crystal; symmetry; system; theory; remark; result
NaTi2O4; Pnma; -; r²SCAN; -; "DOS within ~0.4 eV of E_F 0.326 states/eV per atom; spin polarisation near the Fermi level 77.83 %; largest atomic spin magnetic moment 0.472 Bohr magnetons"
PdAu2; C2/m; uniaxial [010] strain of -3.6%; HSE06; -; calculated band gap 0.00 eV
Pb5GeO8; P-1; cell parameters taken from SnPb5O8; LDA; -; calculated band gap 2.17 eV
YScIn2N4; I-4m2; -; PBEsol; doubtful; harmonic mean of the directional hole effective masses 0.798 m_e
Sr2AlNbO6; P4/mmm; +1% uniaxial strain along [001]; HSE06; -; calculated band gap 1.90 eV
VTi2Si3C6; P3m1; -; PBEsol; -; mean atomic volume 11.3 Å3/atom
Nb3Mo3PbGe; R3; uniaxial [0001] strain of +3%; PET-OMat-S (machine-learned potential); -; mean atomic volume 17.5 Å3/atom
Au2InGaS4; P2221; -; PBEsol; -; mean atomic volume 22.1 Å3/atom